(100)-oriented inverse perovskite Ba3SiO surface / HSE06, as a correction to r²SCAN / ionisation energy calculated with HSE06: 1.70 eV / HSE06 electron affinity: 1.04 eV
Cd2Sb2O7 (cadmium pyroantimonate) (space group Fd-3m, no. 227), (110)-oriented surface, against: water / HSE06, as a correction to r²SCAN / ionisation energy calculated with HSE06: 7.73 eV / HSE06 electron affinity: 5.51 eV